Relaxed structures from a DFT study of the reaction (O)2Sn(NMe2)2* + H2O → (O)2Sn(NMe2)(OH)* + HNMe2 (co-reactant's ligand exchange; following O-H* + Sn(NMe2)4 → O-Sn(NMe2)3* + HNMe2 and then O-H* + O-Sn(NMe2)3* → (O)2Sn(NMe2)2* + HNMe2; the grafted Sn is bonded to two O of the surface) on amorphous SiO2 with 4.1 OH per nm²

They can include metastable forms, forms that only their symmetry keeps from distorting, and reference structures, such as a clean host or a free molecule. Many lattices were held, and may come from another functional. Learned potentials proposed many of the starting structures, and made any amorphous part.

A slab (2 C, 17 H, 1 N, 61 O, 29 Si and 1 Sn atoms), relaxed in r2SCAN+rVV10 with the first 34 atoms held:
111
Lattice="12.0481 0 0 -0.1842 12.0409 0 0 0 27.5" pbc="T T F"
H 6.495 8.504 6
H 1.397 2.37 6.221
H 5.891 4.253 6.189
H 11.44 11.547 6.236
O 0.269 11.59 6.618
O 0.771 2.226 6.933
O 8.161 3.645 7.092
H 10.634 4.226 7.212
Si 6.606 3.958 7.436
Si 6.571 8.685 7.449
Si 0.771 0.764 7.654
O 7.192 10.182 7.744
H 2.94 4.14 7.884
Si 9.444 3.98 8.027
O 5.941 2.668 8.148
O 7.549 7.546 8.092
O 5.076 8.57 8.086
O 2.237 0.405 8.21
O 6.488 5.182 8.481
O 9.145 0.083 8.704
O 11.695 0.874 8.784
O 9.067 5.368 8.81
O 3.884 10.753 8.875
O 9.703 2.679 8.951
Si 7.654 6.183 8.968
Si 7.948 10.878 9
Si 3.326 0.06 9.346
Si 10.2 1.178 9.301
Si 4.285 9.267 9.312
O 8.806 9.659 9.647
O 2.968 8.441 9.835
O 6.863 11.426 10.101
O 5.329 9.28 10.562
O 2.308 11.819 10.685
Si 3.008 4.296 9.329
O 3.008 5.893 9.456
O 4.473 1.163 9.66
Si 5.36 2.518 9.665
O 4.378 3.748 9.989
O 1.799 3.596 10.155
O 7.332 6.419 10.541
Si 2.851 7.019 10.572
O 6.531 2.632 10.797
O 10.342 1.089 10.903
Si 9.202 9.479 11.215
O 1.41 6.79 11.281
O 10.687 10.01 11.49
O 11.732 3.263 11.563
O 4.139 7.023 11.573
Si 1.301 3.313 11.675
O 9.006 7.967 11.724
Si 7.107 11.488 11.702
O 9.045 3.181 11.769
Si 10.451 2.353 11.922
Si 4.961 8.399 11.909
O 7.947 0.866 12.047
Si 7.61 2.442 11.991
Si 7.661 7.086 11.971
Si 2.018 0.289 12.142
O 8.186 10.368 12.106
O 1.969 1.923 12.218
O 0.335 11.807 12.372
O 6.409 7.998 12.493
O 1.694 4.577 12.645
Si 1.179 6.125 12.749
O 5.86 11.304 12.716
O 3.962 9.253 12.844
Si 11.437 10.586 12.802
O 7.942 6.054 13.182
O 11.71 6.161 13.338
O 0.259 9.327 13.323
O 2.776 11.628 13.265
O 10.696 1.818 13.416
O 7.12 2.781 13.502
O 1.967 7.177 13.721
O 10.377 11.217 13.879
Si 3.37 10.276 13.952
Si 1.175 8.469 14.355
Si 5.949 11.267 14.366
Si 10.306 0.678 14.496
H 8.029 10.439 14.494
Si 8.234 6.459 14.743
O 8.733 0.945 14.817
Si 7.368 1.837 14.821
Si 11.23 6.597 14.848
O 9.714 7.158 14.793
O 6.203 0.732 14.918
O 2.284 9.508 14.883
O 7.149 10.282 14.861
O 4.58 10.66 14.936
H 7.068 8.378 15.13
O 7.138 7.443 15.383
O 0.138 7.805 15.409
O 8.305 5.12 15.661
O 11.191 0.785 15.831
O 11.332 5.332 15.846
H 7.401 3.732 15.918
O 7.31 2.775 16.135
H 10.953 1.52 16.424
H 9.002 2.516 17.024
Sn 9.816 4.787 16.951
O 9.898 2.854 17.223
H 10.717 7.521 17.825
H 8.977 7.769 18.124
C 9.89 7.283 18.498
N 9.753 5.835 18.657
H 7.697 5.893 19.276
H 10.127 7.716 19.477
H 8.579 4.388 19.647
C 8.67 5.475 19.571
H 8.912 5.86 20.569

A slab (2 C, 17 H, 1 N, 61 O, 29 Si and 1 Sn atoms), relaxed in r2SCAN+rVV10 with the first 34 atoms held:
111
Lattice="12.0481 0 0 -0.1842 12.0409 0 0 0 27.5" pbc="T T F"
H 6.495 8.504 6
H 1.397 2.37 6.221
H 5.891 4.253 6.189
H 11.44 11.547 6.236
O 0.269 11.59 6.618
O 0.771 2.226 6.933
O 8.161 3.645 7.092
H 10.634 4.226 7.212
Si 6.606 3.958 7.436
Si 6.571 8.685 7.449
Si 0.771 0.764 7.654
O 7.192 10.182 7.744
H 2.94 4.14 7.884
Si 9.444 3.98 8.027
O 5.941 2.668 8.148
O 7.549 7.546 8.092
O 5.076 8.57 8.086
O 2.237 0.405 8.21
O 6.488 5.182 8.481
O 9.145 0.083 8.704
O 11.695 0.874 8.784
O 9.067 5.368 8.81
O 3.884 10.753 8.875
O 9.703 2.679 8.951
Si 7.654 6.183 8.968
Si 7.948 10.878 9
Si 3.326 0.06 9.346
Si 10.2 1.178 9.301
Si 4.285 9.267 9.312
O 8.806 9.659 9.647
O 2.968 8.441 9.835
O 6.863 11.426 10.101
O 5.329 9.28 10.562
O 2.308 11.819 10.685
Si 3.009 4.296 9.329
O 3.008 5.893 9.456
O 4.473 1.163 9.66
Si 5.36 2.518 9.666
O 4.38 3.749 9.989
O 1.801 3.595 10.155
O 7.331 6.417 10.541
Si 2.85 7.019 10.572
O 6.53 2.631 10.8
O 10.341 1.089 10.903
Si 9.202 9.479 11.216
O 1.408 6.789 11.28
O 10.687 10.008 11.494
O 11.733 3.264 11.559
O 4.138 7.024 11.574
Si 1.301 3.313 11.675
O 9.005 7.966 11.722
Si 7.107 11.489 11.702
O 9.045 3.183 11.764
Si 10.452 2.355 11.92
Si 4.96 8.399 11.909
O 7.948 0.866 12.05
Si 7.612 2.443 11.993
Si 7.66 7.086 11.969
Si 2.017 0.288 12.143
O 8.185 10.368 12.105
O 1.968 1.922 12.219
O 0.335 11.805 12.373
O 6.408 7.999 12.491
O 1.694 4.577 12.645
Si 1.178 6.126 12.75
O 5.859 11.308 12.715
O 3.965 9.254 12.846
Si 11.437 10.584 12.805
O 7.94 6.056 13.183
O 11.709 6.162 13.338
O 0.257 9.327 13.331
O 2.775 11.627 13.266
O 10.696 1.821 13.413
O 7.13 2.785 13.506
O 1.968 7.177 13.72
O 10.377 11.219 13.881
Si 3.37 10.276 13.954
Si 1.175 8.465 14.359
Si 5.949 11.274 14.365
Si 10.313 0.682 14.496
H 8.034 10.459 14.505
Si 8.229 6.481 14.737
O 8.742 0.948 14.826
Si 7.378 1.842 14.826
O 9.714 7.166 14.788
O 6.21 0.738 14.917
Si 11.227 6.594 14.851
O 2.287 9.505 14.885
O 7.151 10.289 14.859
O 4.581 10.666 14.936
H 7.074 8.414 15.102
O 7.136 7.478 15.361
O 0.142 7.796 15.413
O 8.275 5.156 15.68
O 11.209 0.791 15.824
O 11.306 5.32 15.838
H 7.366 3.736 15.931
O 7.319 2.778 16.141
H 10.988 1.542 16.406
Sn 9.768 4.792 16.946
H 9.06 2.488 17.098
O 9.952 2.863 17.216
H 8.396 7.366 17.682
H 9.999 7.836 18.312
C 9.111 7.211 18.495
N 9.424 5.791 18.648
H 8.638 7.561 19.42
H 11.3 6.091 19.65
C 10.353 5.538 19.745
H 10.575 4.471 19.82
H 9.879 5.847 20.684

A slab (2 C, 17 H, 1 N, 61 O, 29 Si and 1 Sn atoms), relaxed in r2SCAN+rVV10 with the first 34 atoms held:
111
Lattice="12.0481 0 0 -0.1842 12.0409 0 0 0 27.5" pbc="T T F"
H 6.495 8.504 6
H 1.397 2.37 6.221
H 5.891 4.253 6.189
H 11.44 11.547 6.236
O 0.269 11.59 6.618
O 0.771 2.226 6.933
O 8.161 3.645 7.092
H 10.634 4.226 7.212
Si 6.606 3.958 7.436
Si 6.571 8.685 7.449
Si 0.771 0.764 7.654
O 7.192 10.182 7.744
H 2.94 4.14 7.884
Si 9.444 3.98 8.027
O 5.941 2.668 8.148
O 7.549 7.546 8.092
O 5.076 8.57 8.086
O 2.237 0.405 8.21
O 6.488 5.182 8.481
O 9.145 0.083 8.704
O 11.695 0.874 8.784
O 9.067 5.368 8.81
O 3.884 10.753 8.875
O 9.703 2.679 8.951
Si 7.654 6.183 8.968
Si 7.948 10.878 9
Si 3.326 0.06 9.346
Si 10.2 1.178 9.301
Si 4.285 9.267 9.312
O 8.806 9.659 9.647
O 2.968 8.441 9.835
O 6.863 11.426 10.101
O 5.329 9.28 10.562
O 2.308 11.819 10.685
Si 3.008 4.296 9.33
O 3.001 5.892 9.461
O 4.472 1.164 9.661
Si 5.36 2.519 9.666
O 4.38 3.75 9.989
O 1.801 3.592 10.156
O 7.33 6.419 10.54
Si 2.848 7.021 10.576
O 6.53 2.63 10.8
O 10.343 1.089 10.903
Si 9.204 9.477 11.214
O 1.409 6.794 11.291
O 10.689 10.006 11.487
O 11.733 3.263 11.563
O 4.138 7.025 11.575
Si 1.302 3.312 11.676
O 9.007 7.965 11.722
Si 7.109 11.488 11.702
O 9.046 3.181 11.766
Si 10.452 2.353 11.921
Si 4.961 8.399 11.91
O 7.951 0.865 12.048
Si 7.612 2.441 11.993
Si 7.661 7.086 11.969
Si 2.019 0.289 12.143
O 8.187 10.367 12.105
O 1.969 1.923 12.22
O 0.337 11.805 12.372
O 6.41 7.999 12.492
O 1.696 4.577 12.647
O 5.862 11.306 12.716
Si 1.18 6.124 12.759
O 3.964 9.254 12.846
Si 11.44 10.582 12.799
O 7.943 6.053 13.178
O 0.262 9.325 13.322
O 2.778 11.629 13.265
O 10.697 1.817 13.414
O 11.713 6.153 13.356
O 7.13 2.778 13.506
O 1.967 7.176 13.731
O 10.376 11.212 13.873
Si 3.373 10.278 13.953
Si 1.176 8.471 14.359
Si 5.953 11.267 14.366
Si 10.314 0.673 14.494
H 8.031 10.433 14.485
Si 8.234 6.462 14.737
O 8.744 0.943 14.827
Si 7.379 1.836 14.825
O 9.711 7.168 14.784
O 6.213 0.731 14.92
Si 11.225 6.606 14.86
O 2.286 9.511 14.885
O 7.153 10.28 14.858
O 4.583 10.663 14.937
H 7.067 8.379 15.125
O 7.134 7.442 15.376
O 0.135 7.814 15.414
O 8.306 5.122 15.653
O 11.214 0.77 15.819
H 7.397 3.732 15.917
O 11.314 5.355 15.877
O 7.319 2.775 16.139
H 10.993 1.512 16.412
H 9.053 2.477 17.038
Sn 9.797 4.771 16.956
O 9.944 2.837 17.205
H 10.239 7.613 17.798
H 8.514 7.542 18.238
C 9.526 7.229 18.534
N 9.666 5.78 18.681
H 7.699 5.462 19.486
H 9.761 7.699 19.496
H 8.869 4.142 19.742
C 8.756 5.227 19.681
H 9.017 5.647 20.659

A slab (2 C, 17 H, 1 N, 61 O, 29 Si and 1 Sn atoms), relaxed in r2SCAN+rVV10 with the first 34 atoms held:
111
Lattice="12.0481 0 0 -0.1842 12.0409 0 0 0 27.5" pbc="T T F"
H 6.495 8.504 6
H 1.397 2.37 6.221
H 5.891 4.253 6.189
H 11.44 11.547 6.236
O 0.269 11.59 6.618
O 0.771 2.226 6.933
O 8.161 3.645 7.092
H 10.634 4.226 7.212
Si 6.606 3.958 7.436
Si 6.571 8.685 7.449
Si 0.771 0.764 7.654
O 7.192 10.182 7.744
H 2.94 4.14 7.884
Si 9.444 3.98 8.027
O 5.941 2.668 8.148
O 7.549 7.546 8.092
O 5.076 8.57 8.086
O 2.237 0.405 8.21
O 6.488 5.182 8.481
O 9.145 0.083 8.704
O 11.695 0.874 8.784
O 9.067 5.368 8.81
O 3.884 10.753 8.875
O 9.703 2.679 8.951
Si 7.654 6.183 8.968
Si 7.948 10.878 9
Si 3.326 0.06 9.346
Si 10.2 1.178 9.301
Si 4.285 9.267 9.312
O 8.806 9.659 9.647
O 2.968 8.441 9.835
O 6.863 11.426 10.101
O 5.329 9.28 10.562
O 2.308 11.819 10.685
Si 3.008 4.297 9.33
O 3.006 5.893 9.457
O 4.473 1.163 9.661
Si 5.359 2.519 9.665
O 4.378 3.749 9.99
O 1.8 3.595 10.155
O 7.331 6.418 10.541
Si 2.849 7.02 10.573
O 6.531 2.631 10.796
O 10.342 1.09 10.903
Si 9.202 9.479 11.216
O 1.408 6.792 11.283
O 10.685 10.011 11.494
O 11.732 3.265 11.562
O 4.138 7.024 11.575
Si 1.301 3.314 11.676
O 9.006 7.966 11.723
Si 7.106 11.489 11.702
O 9.045 3.182 11.765
Si 10.451 2.355 11.921
Si 4.96 8.399 11.91
O 7.947 0.866 12.048
Si 7.611 2.443 11.989
Si 7.661 7.086 11.971
Si 2.017 0.29 12.142
O 8.184 10.368 12.106
O 1.97 1.924 12.219
O 0.334 11.81 12.372
O 6.408 7.998 12.492
O 1.694 4.578 12.646
O 5.859 11.307 12.715
Si 1.179 6.126 12.753
O 3.963 9.254 12.845
Si 11.436 10.589 12.804
O 7.943 6.056 13.184
O 11.71 6.158 13.344
O 0.259 9.333 13.327
O 2.774 11.627 13.265
O 10.695 1.823 13.416
O 7.122 2.784 13.5
O 1.965 7.179 13.724
O 10.378 11.223 13.883
Si 3.37 10.277 13.953
Si 1.175 8.472 14.358
Si 5.949 11.271 14.365
Si 10.307 0.686 14.499
H 8.031 10.447 14.501
Si 8.233 6.467 14.743
O 8.735 0.953 14.821
Si 7.368 1.842 14.82
O 9.713 7.167 14.789
O 6.204 0.736 14.915
Si 11.227 6.601 14.852
O 2.286 9.508 14.886
O 7.149 10.286 14.86
O 4.58 10.663 14.936
H 7.069 8.387 15.126
O 7.135 7.451 15.378
O 0.137 7.808 15.412
O 8.302 5.131 15.667
O 11.192 0.797 15.834
H 7.398 3.738 15.916
O 11.319 5.342 15.858
O 7.303 2.782 16.133
H 10.951 1.533 16.427
H 8.999 2.52 17.029
Sn 9.805 4.795 16.964
O 9.891 2.861 17.232
H 10.616 7.549 17.818
H 8.914 7.752 18.308
C 9.869 7.271 18.566
N 9.771 5.817 18.682
H 7.792 5.785 19.511
H 10.204 7.673 19.53
H 8.75 4.298 19.728
C 8.802 5.389 19.687
H 9.136 5.745 20.669

A slab (2 C, 17 H, 1 N, 61 O, 29 Si and 1 Sn atoms), relaxed in r2SCAN+rVV10 with the first 34 atoms held:
111
Lattice="12.0481 0 0 -0.1842 12.0409 0 0 0 27.5" pbc="T T F"
H 6.495 8.504 6
H 1.397 2.37 6.221
H 5.891 4.253 6.189
H 11.44 11.547 6.236
O 0.269 11.59 6.618
O 0.771 2.226 6.933
O 8.161 3.645 7.092
H 10.634 4.226 7.212
Si 6.606 3.958 7.436
Si 6.571 8.685 7.449
Si 0.771 0.764 7.654
O 7.192 10.182 7.744
H 2.94 4.14 7.884
Si 9.444 3.98 8.027
O 5.941 2.668 8.148
O 7.549 7.546 8.092
O 5.076 8.57 8.086
O 2.237 0.405 8.21
O 6.488 5.182 8.481
O 9.145 0.083 8.704
O 11.695 0.874 8.784
O 9.067 5.368 8.81
O 3.884 10.753 8.875
O 9.703 2.679 8.951
Si 7.654 6.183 8.968
Si 7.948 10.878 9
Si 3.326 0.06 9.346
Si 10.2 1.178 9.301
Si 4.285 9.267 9.312
O 8.806 9.659 9.647
O 2.968 8.441 9.835
O 6.863 11.426 10.101
O 5.329 9.28 10.562
O 2.308 11.819 10.685
Si 3.009 4.297 9.336
O 2.996 5.892 9.483
O 4.475 1.164 9.664
Si 5.367 2.519 9.673
O 4.383 3.75 9.991
O 1.805 3.59 10.166
O 7.312 6.423 10.531
Si 2.844 7.027 10.593
O 6.533 2.635 10.821
O 10.359 1.084 10.901
Si 9.216 9.468 11.204
O 1.413 6.796 11.326
O 10.722 9.96 11.436
O 11.739 3.258 11.59
O 4.135 7.04 11.592
Si 1.308 3.313 11.688
O 9.011 7.956 11.701
Si 7.127 11.487 11.705
O 9.068 3.171 11.795
Si 10.47 2.33 11.939
Si 4.965 8.411 11.916
O 7.986 0.861 12.016
Si 7.63 2.431 12.003
Si 7.656 7.097 11.951
Si 2.022 0.289 12.141
O 8.206 10.363 12.099
O 1.97 1.92 12.231
O 0.344 11.787 12.35
O 6.419 8.02 12.485
O 1.701 4.57 12.665
Si 11.483 10.525 12.743
Si 1.185 6.118 12.794
O 5.897 11.351 12.752
O 3.992 9.278 12.864
O 7.928 6.06 13.153
O 0.339 9.288 13.25
O 2.78 11.64 13.27
O 10.73 1.759 13.422
O 11.724 6.141 13.407
O 7.177 2.728 13.538
O 1.992 7.152 13.771
O 10.4 11.116 13.81
Si 3.382 10.298 13.965
Si 1.201 8.465 14.359
Si 5.969 11.299 14.403
Si 10.364 0.561 14.456
H 8.029 10.429 14.557
Si 8.226 6.508 14.699
O 9.689 7.234 14.722
O 8.793 0.813 14.785
Si 7.502 1.79 14.847
Si 11.19 6.652 14.886
O 2.299 9.518 14.889
O 7.135 10.266 14.884
O 6.278 0.749 15.007
O 4.579 10.72 14.951
H 7.051 8.412 15.126
O 7.111 7.466 15.346
O 0.123 7.859 15.404
O 8.27 5.159 15.588
O 11.258 0.581 15.787
H 7.356 3.682 15.911
O 11.206 5.452 15.958
O 7.658 2.777 16.133
H 11.013 1.297 16.407
H 11.599 3.158 16.71
Sn 9.671 4.546 16.84
O 10.717 2.885 17.007
H 7.784 6.636 17.82
N 8.922 5.04 18.604
C 8.242 6.318 18.76
H 8.919 7.113 19.106
H 7.438 6.212 19.499
H 10.013 3.568 19.633
C 9.494 4.508 19.828
H 10.201 5.204 20.301
H 8.689 4.304 20.546
